Relaxed structures from a DFT study of perovskite CaTiO3 with 1 Zn for Ti and 2 La for Ca in 8 formula units; lowest arrangement found, stress-free

They can include metastable forms, forms that only their symmetry keeps from distorting, and reference structures, such as a clean host or a free molecule. Many lattices were held, and may come from another functional. Learned potentials proposed many of the starting structures, and made any amorphous part.

A crystal, started in the perovskite structure (6 Ca, 2 La, 24 O, 7 Ti and 1 Zn atoms), loosely relaxed in PBEsol with the lattice free:
40
Lattice="7.7131 -0.0028 -0.0661 -0.0027 7.6677 0.0001 -0.0661 0.0001 7.6808" pbc="T T T"
La 7.569 0.045 -0.004
O 1.652 1.657 0
O 6.189 2.227 0.016
Ca 3.67 0.011 0.069
O 5.545 7.65 1.473
O 3.869 2.25 1.558
O 3.881 5.416 1.556
O 1.529 3.841 1.714
Ti 5.729 1.974 1.829
Ti 5.707 5.718 1.819
Ti 1.881 1.956 1.899
Ti 1.851 5.755 1.93
O 2.32 7.665 2.072
O 0.053 1.582 2.212
O 6.03 3.853 2.222
O 0.03 6.12 2.186
Ca 3.982 3.832 3.589
O 5.503 1.611 3.677
Ca 0.116 3.788 3.737
O 5.495 6.023 3.739
O 2.277 2.2 3.799
O 2.246 5.464 3.801
Ca 7.441 0.072 3.911
La 3.783 0.047 4.018
O 0.062 2.224 5.445
O 1.592 7.634 5.41
O 5.292 3.906 5.455
O -0.025 5.376 5.463
Ti 1.896 1.98 5.728
Zn 5.749 1.956 5.693
Ti 5.799 5.668 5.671
Ti 1.917 5.747 5.752
O 6.067 7.569 5.845
O 3.726 1.541 6.029
O 3.785 6.089 5.995
O 2.141 3.844 6.104
Ca 0.079 3.805 7.447
Ca 4.044 3.769 7.437
O 6.079 5.437 7.611
O 1.585 6.029 7.657

A crystal, started in the perovskite structure (6 Ca, 2 La, 24 O, 7 Ti and 1 Zn atoms), loosely relaxed in PBEsol with the lattice free:
40
Lattice="7.6911 -0.0747 -0.0083 -0.0747 7.7138 -0.004 -0.0084 -0.0039 7.6582" pbc="T T T"
O 2.272 2.089 0.023
O 1.587 5.429 0.002
O 6.05 5.937 0.009
O 5.54 1.426 0.088
O 5.402 3.807 1.541
O -0.008 2.24 1.578
O 3.745 6.07 1.6
O 1.539 7.686 1.664
Ti 1.928 1.995 1.912
Ti 5.75 1.985 1.894
Ti 5.779 5.721 1.928
Ti 1.904 5.789 1.888
O 3.811 1.613 2.216
O 2.201 3.841 2.22
O 7.605 5.373 2.221
O 5.992 7.598 2.245
O 5.96 2.234 3.735
O 1.539 1.713 3.816
O 5.289 5.455 3.803
O 2.047 6.1 3.825
Ca 0.063 7.556 3.839
Ca 3.978 3.567 3.905
Ca 0.13 3.693 3.857
La 3.981 7.602 3.868
O 7.623 5.349 5.447
O 6.016 7.542 5.393
O 3.742 1.581 5.451
O 2.214 3.856 5.45
Zn 5.754 1.902 5.747
Ti 1.9 1.962 5.726
Ti 5.74 5.658 5.716
Ti 1.877 5.754 5.742
O 3.735 6.091 6.037
O 1.525 7.679 5.973
O 0.069 2.251 6.102
O 5.356 3.878 6.07
Ca 3.679 0.138 7.632
La 7.545 0.139 7.603
Ca 7.407 3.897 7.601
Ca 3.67 4.02 7.624

A crystal, started in the perovskite structure (6 Ca, 2 La, 24 O, 7 Ti and 1 Zn atoms), relaxed in PBEsol with the lattice free:
40
Lattice="7.6907 -0.0631 0.0025 -0.0632 7.7163 -0.0008 0.0025 -0.0008 7.6612" pbc="T T T"
O 1.503 1.676 0.031
O 5.397 5.433 0.035
O 2.094 6.187 0.015
Ca 0.048 7.492 0.002
O 5.882 2.247 0.102
O 3.779 1.555 1.625
O 2.165 3.867 1.579
O 5.992 7.635 1.567
O -0.018 5.496 1.653
Ti 1.906 1.788 1.944
Ti 5.708 1.752 1.931
Ti 1.901 5.712 1.912
Ti 5.64 5.708 1.927
O 7.653 2.152 2.185
O 3.806 6.09 2.231
O 1.596 -0.009 2.286
O 5.461 3.833 2.28
O 5.514 1.48 3.765
O 2.221 2.174 3.825
O 1.732 5.391 3.837
O 6.096 5.981 3.829
Ca 3.648 0.101 3.871
Ca 7.49 0.136 3.932
Ca 3.719 3.939 3.888
La 7.474 3.855 3.877
O 5.461 3.895 5.424
O 1.534 7.689 5.412
O 0.051 2.258 5.499
O 3.8 6.112 5.473
Ti 5.673 5.772 5.743
Ti 1.92 1.798 5.759
Zn 5.705 1.825 5.757
Ti 1.919 5.738 5.789
O 0.002 5.472 6.017
O 3.719 1.555 6.087
O 2.199 3.88 6.084
O 6.051 7.56 6.113
Ca 3.955 3.53 7.618
La 0.04 3.683 7.65
Ca 4.04 7.565 7.622

A crystal, started in the perovskite structure (6 Ca, 2 La, 24 O, 7 Ti and 1 Zn atoms), relaxed in r2SCAN+rVV10 with the lattice free:
40
Lattice="7.701 -0.0531 0.0025 -0.0531 7.7245 -0.0016 0.0025 -0.0016 7.6791" pbc="T T T"
O 1.522 1.68 0.03
O 5.419 5.449 0.037
O 2.102 6.186 0.015
Ca 0.049 7.519 0.001
O 5.891 2.233 0.1
O 3.787 1.564 1.633
O 2.171 3.874 1.596
O 6.005 7.65 1.583
O -0.014 5.511 1.666
Ti 1.915 1.795 1.947
Ti 5.714 1.768 1.938
Ti 1.917 5.73 1.917
Ti 5.66 5.73 1.931
O 7.668 2.149 2.185
O 3.818 6.098 2.227
O 1.605 -0.008 2.284
O 5.477 3.841 2.27
O 5.524 1.503 3.772
O 2.217 2.174 3.832
O 1.745 5.412 3.845
O 6.09 5.995 3.839
Ca 3.667 0.1 3.883
Ca 7.509 0.136 3.935
Ca 3.739 3.934 3.898
La 7.505 3.858 3.888
O 1.552 7.696 5.431
O 0.051 2.237 5.514
O 5.48 3.902 5.457
O 3.81 6.115 5.495
Ti 1.928 1.806 5.774
Zn 5.715 1.83 5.769
Ti 1.931 5.755 5.799
Ti 5.69 5.787 5.757
O 0.007 5.49 6.024
O 3.727 1.563 6.085
O 2.2 3.884 6.084
O 6.055 7.574 6.12
Ca 3.961 3.55 7.633
Ca 4.048 7.584 7.64
La 0.027 3.696 7.666

A crystal, started in the perovskite structure (6 Ca, 2 La, 24 O, 7 Ti and 1 Zn atoms), relaxed in LDA with the lattice free:
40
Lattice="7.6226 -0.0666 0.0034 -0.0668 7.6215 -0.0014 0.0035 -0.0014 7.5921" pbc="T T T"
O 1.49 1.649 0.031
O 5.341 5.346 0.033
O 2.076 6.115 0.017
Ca 0.046 7.413 0.002
O 5.822 2.199 0.095
O 5.935 7.526 1.545
O 3.744 1.515 1.61
O 2.14 3.803 1.567
O -0.027 5.426 1.641
Ti 1.894 1.793 1.919
Ti 5.645 1.756 1.924
Ti 1.889 5.677 1.896
Ti 5.609 5.658 1.91
O 7.582 2.102 2.169
O 3.768 6.005 2.223
O 5.408 3.759 2.259
O 1.514 7.6 2.276
O 5.461 1.433 3.738
Ca 3.6 0.109 3.836
O 2.208 2.157 3.793
La 7.414 3.801 3.842
Ca 3.683 3.924 3.846
O 1.716 5.32 3.805
O 6.041 5.901 3.795
Ca 7.425 0.143 3.895
O 0.042 2.206 5.445
O 5.403 3.828 5.373
O 3.763 6.031 5.415
O 1.517 7.585 5.353
Ti 1.912 1.809 5.706
Zn 5.649 1.795 5.702
Ti 1.898 5.699 5.724
Ti 5.626 5.693 5.698
O 3.69 1.514 6.036
O 2.172 3.815 6.031
O -0.006 5.406 5.961
O 5.996 7.464 6.07
Ca 3.918 3.484 7.545
La 0.034 3.641 7.58
Ca 4.02 7.468 7.554
